Computed values

Formula; Space group; System; Theory; Result
(101̄1)-oriented YTi₆Sn₄ surface; #166; t_film = 14.5 Å; r2SCAN meta-GGA; N(E) within ~0.2 eV of E_F 1.112 states/eV per atom
WIr₂Ga; -; (110) slab, ca. 10 Å thick; HSE06 hybrid DFT; N(E) within ~0.2 eV of E_F 0.439 states/eV per atom
(100)-oriented KFeAs surface; #129; t_film = 5.8 Å; GGA-PBEsol; "N(E) within ~0.2 eV of E_F 0.570 states/eV per atom; near-E_F spin polarization -1.99 %; maximum local spin moment 2.178 μ_B"
(101)-oriented Y₈InSe₄ surface; #87; t_film = 7.5 Å; GGA-PBEsol; N(E) within ~0.2 eV of E_F 0.807 states/eV per atom
TiPt2Zn2; C2/m; (001) surface, 8.8 Å film; BEEF-vdW; N(E) within ~0.2 eV of E_F 0.533 states/eV per atom
(001)-oriented NiAu surface; #129; t_film = 13.9 Å; r2SCAN meta-GGA; "N(E) within ~0.2 eV of E_F 0.726 states/eV per atom; near-E_F spin polarization -57.25 %; maximum local spin moment 0.779 μ_B"
(100)-oriented MoSi2-type Au₂Al surface; -; t_film = 8.3 Å; HSE06 hybrid DFT; N(E) within ~0.2 eV of E_F 0.262 states/eV per atom
Pd₄Te; #114; -; GGA-PBEsol; N(E) within ~0.2 eV of E_F 0.402 states/eV per atom